{"compound": "ordered Si0.5Ge0.5S2", "space_group": "No. 4", "method": "vdW-DF-C09", "electron band mass [m0]": 1.23}
{"compound": "NbCoSi", "space_group": "Pnma", "method": "DFT (PBEsol)", "average DOS within approximately ±0.4 eV of the Fermi level [states/eV per atom]": 0.536}
{"compound": "Mo2B3", "space_group": "No. 63", "method": "MACE-MPA-0 (machine-learned potential)", "shear modulus (VRH average) [GPa]": 190.0, "polycrystalline Young's modulus (Hill) [GPa]": 478.8, "maximum phonon frequency at Γ (simulation cell) [cm^-1]": 776.8, "VRH Poisson's ratio": 0.260, "polycrystalline longitudinal sound velocity [km s⁻¹]": 8.607, "vt (polycrystal) [km s⁻¹]": 4.902}
{"compound": "BiHfTe", "system": "two-dimensional crystal", "method": "SG4", "remark": "doubtful", "work function [eV]": 4.53}